First-principles data

MoO$_{2}$Cl$_{2}$ on the monoclinic ZrO$_{2}$($\bar{1}$11) facet, hydroxylated with 2.3 terminal and 2.3 bridging OH per nm² and carrying 2.3 H$_{2}$O per nm², 0.75 intact molecules per nm² | r²SCAN+rVV10 (remark: a bond of the surface opens) | net QTAIM charge of the adsorbate -0.29 e | E$_{vac}$(after adsorption) − E$_{vac}$(before adsorption) 0.57 eV
Cl loss from NiCl$_{2}$* to give NiCl* and Cl* on the Si-terminated (111) facet of NiSi$_{2}$ already carrying 6.1 I adatoms per nm², in-plane cell area 1.15 nm² | r²SCAN+rVV10//rev-vdW-DF2 (remark: this method puts whole depositions too far uphill; a bond is so stretched that an adsorbate may be little more than its pieces; an adsorbed state may be short-lived) | reaction energy E$_{rxn}$, non-interacting separate adsorbates -0.41 eV
monoclinic HfO2 (space group P21/c), La on Hf's site next to Ta on Hf's site, in its lowest form at each charge | HSE06 (remark: the supercell may bias an open shell's anisotropy; not checked against measurements) | min eig(P$_{ij}$), elastic dipole tensor, q = -1, E$_{F}$ − E$_{VBM}$ = 0 (positive for expansion) 11.4 eV | intermediate principal value of the elastic dipole tensor (positive = expansive) for charge state -1, Fermi level at the VBM 16.0 eV | highest elastic dipole principal value for the defect with charge -1, Fermi level at the top of the valence band (expansion positive) 21.1 eV
non-crystalline TeO$_{2}$, reaction Te-O + HF → Te-F + H-O of one molecule with one Te-O bond, one representative site, d(Te–O) = 1.91 Å, ∠Te–O–Te = 131°, attacked Te bound to 3 O, leaving O to 2 Te | r²SCAN+rVV10 (remark: this method missed its lab check on reaction energies; a learned potential made the glass; the molecule splits at another bond first; the attacked bond doesn't fully break) | Δ$_{r}$G at 25 °C and gas partial pressures of 1 bar each 0.24 eV | Δ$_{r}$G at 400 °C and gas partial pressures of 1 bar each 0.78 eV | Δ$_{r}$G at 900 °C and gas partial pressures of 1 bar each 1.46 eV
hexagonal lanthanum oxide (space group P$\bar{3}$m1), Fe incorporated on the La sublattice (Fe$_{La}$), charge +3, spin 2, about C1 symmetry, nucleus: La with 7 O at 2.31 to 2.71 Å, 6.01 Å from the atom with the most spin | DD-PBE0 on HSE06 geometries (remark: this charge is never the stable one; a lower, rearranged state exists) | ∫(ρ↑ − ρ↓) dV over the atom's Voronoi cell 0.016 electrons
zinc-blende gallium phosphide, defect pair of Te incorporated on the P sublattice and a P-site vacancy (Te$_{P}$–V$_{P}$), charge +1, spin 1/2, about C1 symmetry, nucleus: Te with 4 Ga at 2.62 to 2.89 Å, part of the defect, 4.24 Å from the atom with the most spin | r²SCAN on HSE06 geometries (remark: this charge is never the stable one) | ∫(ρ↑ − ρ↓) dV over the atom's Voronoi cell 0.012 electrons
Al(CH$_{3}$)$_{2}$ adsorbed on Al/Ni-terminated NiAl(110) precovered with 1.2 iPr-amd per nm², 1.64 nm² cell, iPr-amd: N,N'-diisopropylacetamidinate | rev-vdW-DF2 (remark: this method missed its lab check on clean surfaces; the clean surface's cell may differ in width) | shift in adsorption energy vs. the clean surface (positive if weaker) 0.05 eV
cubic cadmium telluride, Sb incorporated on the Cd sublattice (Sb$_{Cd}$) | HSE06 | 0–0 transition energy for hole capture starting from charge state 0 1.36 eV | Franck–Condon shift for hole capture at charge 0 0.62 eV | average phonon energy ⟨ħω⟩ for hole trapping at a defect of charge 0 8 meV | lower limit of the Huang-Rhys parameter for hole capture at q = 0 74.1 | classical barrier ΔE$_{b}$ for non-radiative hole capture in the 0 charge state 0.22 eV | PL band maximum ħω_max for radiative capture of a VBM hole in charge state 0 0.74 eV
β-silicon nitride, defect pair of P incorporated on the Si sublattice and Ti incorporated on the Si sublattice (P$_{Si}$–Ti$_{Si}$), charge 0, spin 1/2, about C1 symmetry, nucleus: Si with 4 N at 1.73 to 1.74 Å, 4.59 Å from the atom with the most spin | r²SCAN on HSE06 geometries (remark: the isotropic part lacks core polarization) | isotropic HFCC of ²⁹Si -15.5 MHz | A$_{dip}$(²⁹Si) (A∥ = A$_{iso}$ + 2A_dip) -0.98 MHz
molybdenum disulfide (MoS$_{2}$), recoil event initiated on the sulfur sublattice, polytype 2H, knock-on atom with 3 bonds to Mo, 150-atom box at 0 K, r2SCAN+rVV10 cell parameters, knock-on direction roughly 3° from [10$\bar{1}$0] and 65° away from heading toward a bonded neighbor, Mo atom 3.7 Å ahead lying 1.4 Å off the launch axis | r²SCAN molecular dynamics | maximum PKA displacement at a recoil energy of 6.91 eV 1.49 Å | maximum PKA displacement at a recoil energy of 9.95 eV 2.35 Å | maximum PKA displacement at a recoil energy of 11.9 eV 2.81 Å | maximum PKA displacement at a recoil energy of 14.3 eV 3.31 Å | maximum PKA displacement at a recoil energy of 15.7 eV 3.95 Å | maximum PKA displacement at a recoil energy of 17.2 eV 4.65 Å
tetragonal strontium titanate, Tc incorporated on the Ti sublattice (Tc$_{Ti}$), charge 0, spin 3/2, about C1 symmetry, nucleus: O with 1 Ti at 1.90 Å, 1 Tc at 2.00 Å and 2 Sr at 2.67 to 2.72 Å, 2.0 Å from the atom with the most spin | r²SCAN on HSE06 geometries (remark: some of the distortion may be the host's own) | ¹⁷O NQCC -2.39 MHz | ∫(ρ↑ − ρ↓) dV over the atom's Voronoi cell 0.079 electrons
CH$_{2}$CH$_{2}$OH adsorbed on Mo(110) with an I precoverage of 5.3 nm⁻², in-plane cell area 1.12 nm² | optB88-vdW//rev-vdW-DF2 (remark: the same calculation in rev-vdW-DF2 missed its lab check on clean surfaces) | reaction energy to form it from the gases CH$_{4}$, H$_{2}$O and H$_{2}$ 1.62 eV | shift in adsorption energy vs. the clean surface (positive if weaker) 0.73 eV